Calculated properties

Within r2SCAN, an O atom (bonded to 2 In and 1 Ga; 3.37 Å from the defect) at an O vacancy holding one H (charge -1; as H on metal; the missing O was bonded to 2 In and 1 Zn; nearest metals In at 1.4 Å, In at 2.4 Å, Zn at 2.6 Å, Ga at 3.1 Å and In at 3.7 Å) in low-density a-InGaZnO4 (ρ = 4.75 g/cm³) (remark: not checked against measurements; a learned potential made the glass; metals trap two of the electrons, and in HSE06 such forms are almost never as stable as charge +1; without the cell's charged background, about 0.2 eV higher per unit of positive charge; with the core hole its sign may differ) is found to have an initial-state chemical shift of the O 1s binding energy from its mean in the defect-free film of 0.03 eV and an initial-state ΔBE(O 1s) vs. the same atom without the defect of -0.48 eV.